Computed values

r2SCAN + a Boltzmann size-effect model gives gamma-BeCu ((001) top surface, current in that plane and perpendicular to [100], single crystal with fully diffuse surfaces) (remark: not checked against measurements; its bulk resistivity comes from a calculation that missed its lab check) a square-wire resistivity at 295 K (5 nm wide) of 13.0 μΩ cm, a square-wire resistivity at 295 K (10 nm wide) of 8.66 μΩ cm and a square-wire resistivity at 295 K (20 nm wide) of 6.34 μΩ cm.